Calculated properties

Task: estimate the DD-PBE0 on HSE06 geometries result for substitutional copper in cubic C (carbon) (Fd-3m) (charge -2, spin 1/2, about Cs symmetry, nucleus: C with 4 C at 1.53 to 1.55 Å, 3.87 Å from the atom with the most spin, mean of 2 alike).
Answer: A_iso(¹³C) 15.9 MHz, dipolar part of the ¹³C hyperfine interaction, (A∥ − A_iso)/2 1.63 MHz and ∫(ρ↑ − ρ↓) dV over the atom's Voronoi cell 0.013 electrons

Task: estimate the binary-encounter-Bethe (BEB) theory on Hartree-Fock orbitals with an ωB97M-V threshold result for gaseous CuCp(NCMe) (name: (acetonitrile)(cyclopentadienyl)copper) (remark: not checked against measurements; Hartree-Fock's electronic state may differ from DFT's).
Answer: maximum total electron-impact ionization cross section 20.4 Å² and incident electron energy at maximum ionization cross section 82 eV